## Ru on S's site in free-standing monolayer 2H-WS2
DFT-HSE06 results
remark: a hybrid suits the metal reservoir poorly; a lower bound, as the guest's own compounds aren't counted; not checked against measurements
uncharged-defect formation energy (W-rich, μ_Ru from bulk hcp Ru): 2.96 eV
uncharged-defect formation energy (S-rich, μ_Ru from bulk hcp Ru): 4.33 eV

## amorphous HfO2 film with TiN(001) top and bottom electrodes, O atom (bonded to 4 Hf at 2.16 to 2.37 Å; 4.4 Å into the amorphous HfO2 from the electrode's outer plane) in a stack
LAK ΔSCF on r2SCAN geometries results
remark: atoms' shifts narrowly missed their lab check; one small model of the interface; the stack has a lower, rebuilt form; the oxide's binding energies are probably too high
O 1s core-electron binding energy (CEBE) from the Fermi level, with one-line calibration to experiment: 531.82 eV

## 5-fold site of α-AlF3(01-12), ligand transfer F* + BCl3 → Cl* + BFCl2, which hands Cl to a top Al atom (originally bonded to 5 F), simulation cell with a 1.92 nm² cross-section parallel to the surface
RPBE//r2SCAN+rVV10 results
remark: not checked against measurements; the ligand ends on another atom
ΔEr from isolated reactants to desorbed products: -0.12 eV
E_des of the gaseous product: -0.75 eV

## single Mg adatom on bare α-quartz SiO2(0001), closed by siloxane bridges
r2SCAN+rVV10 results
shortest distance to an O atom at the transition state of the lowest-barrier hop: 3.89 Å
Δz from the clean surface's topmost atom, at the saddle point of the hop with the lowest activation energy: 3.56 Å
Bader charge at the transition state for the most favourable hop: 0.04 e
size of the adatom's Hirshfeld spin moment at the activated state of the easiest hop: 0.00 Bohr magnetons